First-principles data

tetragonal Sc3Ti3Ru2Al4 in #139, [100]–[001] shear strain: +6.75%; r²SCAN; frequency of the lowest Γ-point optical mode (negative values denote imaginary frequencies): 119.8 cm^-1